Compound, Case, Functional, Remark, Theoretical tensile strength change compared with the solute-free boundary [%]
Ni substituting for W at the Σ9 (114)[1-10] symmetric tilt grain boundary in bcc W, "one Ni atom per 0.21 nm² of boundary, pulled along its normal at 0 K with the lateral lattice held, 34-site bicrystal 4.5 Å across at its narrowest with boundaries 13 Å apart", RPBE, not checked against measurements, -15.0
Pb segregated to a substitutional site at the Σ5 (210)[001] STGB in fcc Al, "uniaxial tensile strain along the GB normal at 0 K with fixed transverse dimensions, one lead atom per 0.18 nm² of GB, bicrystal of 32 sites, 4.0 Å wide at its narrowest, 15 Å between GBs", RPBE, not checked against measurements, -53.6